Formula	Symmetry	System	Theory	Remark	Result
N vacancy in a TiN(001)/amorphous HfO2/TiN(001) stack	-	N = 8.6×10¹³ cm⁻², inside the electrode at 4.2 Å from interface 1, first shell of 6 Ti	DFT-PBEsol	one site in one model; only its sign was checked against measurements	Δφbn (positive if EWF rises) 0.00 eV
a-SiO2 surface at a coverage of 4.1 OH/nm²	-	band of the symmetric Si-O stretch of O bonded to C and Si (mixed with the skeletal bend at Si bonded to C and three O; one mode per cell) at the reacting site after the step O-H* + SiPh(OMe)3 → O-SiPh(OMe)2* + MeOH, supercell cross-section 1.5 nm²	DFT-PBEsol	not checked against measurements; one small patch, and a learned potential made the glass; the product may have lower forms; rough, from few k-points	integrated IR absorption intensity per cell, summed over both in-plane polarisations 150 km/mol
CoSi2	Fm-3m, cubic	S replacing Co	DFT-PBEsol	not checked against measurements	formation energy relative to the most stable S site in the extreme Co-rich limit, where a native defect has zero formation energy 0.56 eV; formation energy relative to the most stable S site in the extreme Si-rich limit, where a native defect has zero formation energy 0.00 eV; defect formation energy relative to the lowest-energy S site, with chemical potentials halfway between their extremes 0.00 eV
YPd2Al	P63/mmc, hexagonal	relaxed using the r2SCAN functional	DFT-PBEsol	-	ballistic conductance per unit area across the (0001) plane 0.504 ×10¹⁵ S/m²; ballistic conductance per unit area across the (10-10) plane 0.690 ×10¹⁵ S/m²; ballistic conductance per unit area across the (11-20) plane 0.668 ×10¹⁵ S/m²; ballistic conductance per unit area across the (10-11) plane 0.674 ×10¹⁵ S/m²
anatase (TiO2)	-	Bi replacing Ti, lowest formation energy configuration for each q	hybrid DFT (HSE06)	not checked against measurements	minimum eigenvalue of the elastic dipole tensor P(q = +1), electron chemical potential at the VBM (positive for a defect that expands the host) 15.0 eV; elastic dipole tensor, middle principal component, q = +1, EF at VBM, positive if the defect expands the lattice 15.0 eV; maximum eigenvalue of the elastic dipole tensor Pij for q = +1 and EF = E_VBM (positive = expansive) 15.1 eV
V_O defect in the interface region of a-Al2O3 on a-InGaZnO4	-	1.5 Å from interface 1 in a-InGaZnO4, coordinated by 1 Ga and 2 In, EF at the a-InGaZnO4 VBM, chemical potential referenced to O2 molecules	DFT (r2SCAN)	one site in one model; a nearby site is lower; a lower state of another sort isn't counted; a lower structure may be missing; not checked against measurements	formation energy for a defect charge of +2 0.16 eV
CdTe (111)	F-43m, cubic	18.9 Å slab with stepped termination, surface cell a = 9.27 Å, b = 9.27 Å, γ = 60°	DFT (r2SCAN)	may depend on the slab's thickness; may be a surface state	depth of the highest filled level below the vacuum level (the lower of its 2 distinct values) 5.06 eV; depth of the highest filled level below the vacuum level (the higher of its 2 distinct values) 5.27 eV
NbNiP2	Pnma	r2SCAN structure, axes b < a < c	LAK + Boltzmann transport with a constant mean free path	the same calculation in r2SCAN missed its lab check	1/(e·abs(mean RH)) at 295 K 2.02 ×10²² cm⁻³; Hall mobility per nm of mean free path at 295 K 1.19 cm2/V·s
Si(100)-(2×1), with one Cl on each dimer atom	-	etch step (*Si)2(*SiCl)SiCl + HF(g) → (*Si)2(*SiCl)SiF + HCl(g) (HF replacing Cl), 1.18 nm² cell	HSE06-D3(BJ)//r2SCAN+rVV10	not checked against measurements	initial-state adsorption energy Ead (negative for binding) -0.12 eV; ΣE(isolated products) − ΣE(isolated reactants) -0.02 eV; energy change on forming the adsorbed products from the separated reactants -0.21 eV; energy required to desorb the volatile reaction product 0.19 eV
isolated neutral P–S atom pair	-	lowest-lying state found, measured from the free-atom dissociation limit	scalar-relativistic LDA	not checked against measurements	energy relative to the separated atoms at R = 0.9 Å 98.05 eV; energy relative to the separated atoms at R = 1 Å 64.44 eV; energy relative to the separated atoms at R = 1.1 Å 39.99 eV; energy relative to the separated atoms at R = 1.2 Å 22.80 eV; energy relative to the separated atoms at R = 1.3 Å 11.30 eV; energy relative to the separated atoms at R = 1.4 Å 3.893 eV
the gas-phase dissociative ionization e⁻ + MoCl(OH) → MoCl⁺ + OH + 2 e⁻	-	-	CCSD(T)//ωB97X-D3(BJ)	not checked against measurements	thermochemical reaction threshold ΔE(0 K) 12.23 eV
MnP-type RhAs	-	r2SCAN-relaxed structure, b < a < c	DFT-PBEsol	-	a-axis ρ₀λ figure of merit in the constant-mean-free-path approximation 29.4 ×10⁻¹⁶ Ω m²; ρ₀λ product along b (constant mean free path approximation) 18.9 ×10⁻¹⁶ Ω m²; resistivity–mean free path product for transport along c, constant-λ approximation 15.7 ×10⁻¹⁶ Ω m²; ρ·λ (constant-MFP model, with ρ taken as 3/Tr σ) 19.9 ×10⁻¹⁶ Ω m²
ionizing collision of an electron with a free IrF2(OH) molecule producing IrF(OH) + F⁺ + 2e	-	-	ωB97M-V//ωB97X-D3(BJ)	not checked against measurements	thermochemical reaction threshold ΔE(0 K) 20.80 eV
GaAs	F-43m	Cu on Ga's site at the As core of the 90° Shockley partial, Burgers vector 1/6⟨112⟩, line along ⟨110⟩, glide plane (111), core structure: glide set, with the double-period reconstruction, one defect per 16.0 Å of line	HSE06 on r2SCAN geometries	not checked against measurements	thermodynamically stable defect charge state at the core, midgap Fermi level -2 e; thermodynamically stable defect charge state in bulk, midgap Fermi level -2 e; (0/-1) transition level above the bulk valence band maximum for the defect in bulk material 0.12 eV; (-1/-2) transition level above the bulk valence band maximum for the defect in bulk material 0.49 eV
the reaction Ti(C6H6)2* → Ti(C6H6)* + C6H6* on Al-terminated Al3Ti(110)	-	-	rev-vdW-DF2	this method puts whole depositions too far uphill	ΔE_rxn (species adsorbed separately) -1.18 eV
amorphous HfO2 with 6.7×10¹⁴ OH/cm²	-	reaction Ru(tmm)(CO)3 → Ru(tmm)(CO)2* + CO (Ru(tmm)(CO)3 = tricarbonyl(trimethylenemethane)ruthenium) at a full inhibitor layer of butylphosphonic acid (bound by BuPO3H2 + OH* → PC4H10O3* + H2O; 3.3 per nm²), less one molecule per cell,, cell footprint 1.19 nm², gas pressure set to 10 Pa	transition-state theory on r2SCAN+rVV10	not checked against measurements; an unconfirmed saddle; one patch of a glass that a learned potential made; with estimated vibrations	log10 of net reaction events per site per second at 150 °C, disregarding competing reactions -17.4; log10 of net reaction events per site per second at 250 °C, disregarding competing reactions -14.1; log10 of net reaction events per site per second at 350 °C, disregarding competing reactions -11.9
hafnon (HfSiO4)	-	B replacing Si, charge -1, D2d symmetry, local vibrational mode: the highest of 3, in a phonon gap	DFT (r2SCAN)	-	fraction of the mode's kinetic energy localized on the defect's B atom 0.78; angle between the c axis and the displacement of the defect B atom 0 degrees
amorphous indium gallium zinc oxide with an atomic ratio of In:Ga:Zn = 3:1:2	-	O atom (bonded to 2 In, 1 Ga and 1 Zn at 1.85 to 2.31 Å), pristine, quenched model 2	LAK on r2SCAN geometries	such values missed their lab check; a learned potential made the glass	electric quadrupole coupling constant C_Q of the O-17 nucleus 2.27 MHz
Ge-I	-	monovacancy, at the measured lattice, charge -2, spin 1, about C3v symmetry, nucleus: Ge with 4 Ge at 2.45 to 2.51 Å, 2.51 Å from the atom with the most spin, mean of 6 alike	r2SCAN on HSE06 geometries	the ground state is unsure; probably depends on the cell's size; sensitive to the k-mesh	∫(ρ↑ − ρ↓) dV over the atom's Voronoi cell 0.054 electrons
bare TiN (100) substrate	-	surface N atom (bonded to H and 5 Ti; level with the adsorbate-free surface's top heavy atom) beside reacted CF3COOH (split into C2F3O2 (on Ti) and H (on N)), surface coverage 0.86 nm⁻²	r2SCAN ΔSCF on r2SCAN+rVV10 geometries	its lab check passed, but had no case like this; other products may be lower	BE(N 1s) relative to the Fermi edge with single-line experimental calibration 397.72 eV; ΔEB(N 1s) relative to the substrate line 0.50 eV; initial-state term of ΔEB(N 1s) relative to the substrate line 0.01 eV; final-state relaxation term in BE(N 1s) − BE(substrate N 1s) 0.49 eV
TiSi2	Cmcm, orthorhombic	randomly placed Ti atoms on Si sites, concentration 5% on the silicon sublattice, 3.0 per 100 sites overall, frozen ions, orientationally averaged	r2SCAN + Kubo-Greenwood on PBEsol geometries	not checked against measurements	electrical resistivity in the T → 0 limit 114 micro-ohm cm; residual resistivity per unit defect concentration 38 μΩ cm per % of sites
Ta5N6	P63/mcm, hexagonal	interstitial Cu diffusion	optB86b-vdW on r2SCAN geometries	not checked against measurements	Em in the (001) plane 3.43 eV; upper bound on the 3D migration barrier 8.85 eV; transition-state solution energy of Cu, highest saddle, vs. elemental bulk Cu 6.03 eV
bare NiAl (110) substrate	-	O atom (bonded to C, and to Al of the surface; one of 2 alike) of intact adsorbed Mo(CO)6, surface coverage 1.08 nm⁻²	PBEsol ΔSCF on r2SCAN+rVV10 geometries	not checked against measurements; at best metastable, as a reacted form is lower	shift in oxygen 1s binding energy, referred to the vacuum level by adding the adsorbate-free surface's work function, from that of oxygen bonded to carbon in molybdenum hexacarbonyl vapor -3.21 eV
CuAl2	I4/mcm	Al on Cu's site paired with interstitial Cu, lowest such form found	r2SCAN + dilute-defect thermodynamics with r2SCAN vibrations	not checked against measurements	lg cd at thermal equilibrium, 400 °C, stoichiometric material, cd per lattice site -9.1; base-10 logarithm of the equilibrium number of defects per lattice site at 400 °C in off-stoichiometric material with 0.2 at.% excess aluminum -8.4; base-10 logarithm of the equilibrium number of defects per lattice site at 400 °C in off-stoichiometric material with 0.2 at.% excess copper -9.8